According to DFT-PBEsol, Cs2O8IBr (I-4m2, #119) (remark: doubtful: the cell and its end members may not have kept one structure) has an energy of mixing from CsO4Br and CsO4I in the I41/amd structure of 1.089 meV/atom.